Computed values

formula; space group; system; method; result; experimental value
Al2AsSb; P3m1, No. 156; -1% biaxial strain in the (0001) plane; B3PW91; calculated band gap Eg 1.43 eV; -
alpha-GeTe; R3m, No. 160; at 2 GPa; r²SCAN; calculated band gap Eg 0.42 eV; GeTe (R3m) at ambient pressure: optical gap 0.5 eV
BaSiN2; Cmce, No. 64; +1% uniaxial strain along [010]; PBE; "strain energy Es 0.400 meV atom⁻¹; uniaxial tensile stress (negative in compression) 0.887 GPa"; -
BiP; F-43m, No. 216; -; PBE; enthalpy of formation 0.34 eV/atom; -
TaNbN; P4/nmm; +1.6% uniaxial strain along [110]; SCAN; calculated band gap Eg 0.00 eV; -
rock salt AgBr; -; -; r²SCAN; calculated direct gap Eg,dir 3.194 eV; AgBr (phase not stated): smallest direct gap 4.44 eV (4.2 K, exciton peak plus binding energy, optical absorption)
MgCd3Zn2S6; P3m1, No. 156; +0.75% uniaxial strain along [1-100]; PBE; "unit-cell parameter a 4.057 Å; unit-cell edge length c 19.91 Å; density ρ 4.028 g/cc; mean nearest-neighbour distance 2.452 Å; min. Mg–1NN distance 2.459 Å; largest Mg–ligand distance in the first coordination shell 2.469 Å"; -
HfZr2TiN4; Pmm2; -1.5% biaxial strain in the (001) plane; MACE-MPA-0 (machine-learned potential); mean atomic volume 11.3 A^3/atom; -